Simulation summary

HSE06@PBE predicts that calcite-type NaNO3 (-0.75% (0001) biaxial strain) has a calculated band gap Eg of 5.19 eV.
PBE+D3(BJ) gives VBrCl in Cm (pressurized to 1 GPa) a longest Cl bond length in the first coordination shell of 2.469 Å and a volume change of -3.744 %.
DFT (PBEsol) gives beta-NaFeO2-type ZnGeN2 (shear strain of +4.5% between the [001] and [010] directions) an electron effective mass of 0.18 m₀.
HSE06@PBE predicts that In2GaAlO6 in Cm has a calculated smallest direct gap of 3.467 eV.